Computed values

Y2CoNi3Si3Ge (P-4m2) by r2SCAN meta-GGA -> net magnetic moment μ 0.11 μB/atom
MgCuP (P63mc), (11-20) surface, 5.9 Å film by HSE06 hybrid DFT (remark: doubtful: the cells may differ in a second way, such as a distortion that only some of them made, so their differences needn't come from the stated change) -> E_vac − E_CBM 3.20 eV
Ti3TaGa2N2 (P3m1), Mn substituting for Ti (site 2 of 3), 1 in 12 by DFT (PBEsol) -> energy of substitution 2.23 eV
trigonal SnSb4Te7 (P-3m1, trigonal), Ge substituting for Sb (site 1 of 2), 1 out of 12 by PET-OMat-S (machine-learned potential) (remark: doubtful: it includes the strain energy of another functional's geometry) -> energy of substitution 0.12 eV
tetragonal Cs2MoOF5 (I4mm, tetragonal) by PET-OMat-S (machine-learned potential) -> C44 4.01 GPa, ν_H 0.344, longitudinal sound velocity v_l (polycrystalline) 2.171 km/s, isotropic aggregate V_S 1.058 km/s, Debye characteristic temperature from elastic data 124.6 K
tetragonal Mg2IrSi2 (P4/mbm, tetragonal) by MS1 -> density of states within about 0.2 eV of the Fermi energy 0.144 states/eV per atom
MgHfO3 (R-3) by HSEsol -> calculated direct gap E_g,dir 6.660 eV
tetragonal IrPt (P4/nmm, tetragonal), (100) slab, 5.5 Å thick film by HSE06 hybrid DFT (remark: doubtful: it includes the strain energy of another functional's geometry) -> E_surf 2.36 J/m2
trigonal TaNbCo8Al2 (P3m1, trigonal) by r2SCAN meta-GGA -> unit-cell parameter a 4.735 Å, lattice constant c 7.687 Å
ScVAsPO8 (Cm) by r2SCAN meta-GGA -> highest spin moment of any atom 1.858 μB, enthalpy of mixing ΔH_mix from the C2/m end members ScVP2O8 and ScVAs2O8 6.969 meV/atom
rhombohedral InAl3As3Sb (R3m, rhombohedral), (11-20) slab, 6.3 Å thick film by SCAN+rVV10 -> ionisation energy 5.35 eV
monoclinic Mg3HfTi2N6 (C2/m, monoclinic) by TASK -> hole effective mass (harmonic mean over directions) 0.440 m_e
hexagonal RbCaCO3F (P-6m2, hexagonal) by SevenNet-0 (machine-learned potential) -> G_Hill 22.95 GPa, E_VRH 59.45 GPa, C11 79.21 GPa, C12 30.97 GPa, C13 30.96 GPa, C33 92.57 GPa
Sr2MnO3Cl (P4/nmm), (100) surface, 3.9 Å film by r2SCAN meta-GGA -> ionisation energy 4.16 eV
cubic Ra2TlTaO6 (Fm-3m, cubic), (110) slab, 12.0 Å thick film by r2SCAN meta-GGA (remark: doubtful: the cell isn't fully relaxed) -> ionisation energy 5.71 eV
triclinic ZrSe2Br2 (P-1, triclinic), sheet, 1-layer by DFT-LDA -> ionisation energy 6.05 eV